Simulation summary

Cs2PaCl6 (cesium hexachloroprotactinate(IV)) (P-3m1, No. 164) / r2SCAN+rVV10 / cesium 5p occupation number per atom: 6.0 / Cs 5p-band center vs. VBM (occupied states): -8.81 eV / protactinium 6d occupation number per atom: 2.2 / protactinium 5f occupation number per atom: 1.8 / Pa 5f-band center vs. VBM (occupied states): -1.66 eV / chlorine 3p occupation number per atom: 5.4
LiYb2Cl5 (C2/c, No. 15) / r²SCAN / ytterbium 5d occupation number per atom: 0.9 / Yb 5d-band center vs. VBM (occupied states): -6.52 eV / ytterbium 4f occupation number per atom: 14 / Yb 4f-band center vs. VBM (occupied states): -0.06 eV / chlorine 3p occupation number per atom: 5.5 / Cl 3p-band center vs. VBM (occupied states): -6.07 eV
Li2NiO2 (P-3m1, No. 164) / r2SCAN+U / nickel 3d occupation number per atom: 8.2 / Ni 3d-band center vs. VBM (occupied states): -2.69 eV / oxygen 2p occupation number per atom: 5.4 / O 2p-band center vs. VBM (occupied states): -2.37 eV
Sr8Sb5Br (I-4, No. 82) / r2SCAN+rVV10 / antimony 5s occupation number per atom: 1.8 / Sb 5s-band center vs. VBM (occupied states): -8.14 eV / antimony 5p occupation number per atom: 5.0 / Sb 5p-band center vs. VBM (occupied states): -1.26 eV / bromine 4p occupation number per atom: 5.7 / Br 4p-band center vs. VBM (occupied states): -5.05 eV